Computed values

compound; space group; theory; remark; calculated band gap [eV]
PrBi8Fe7(BO3)16; R-3; r2SCAN+U; 4f levels left out; 2.18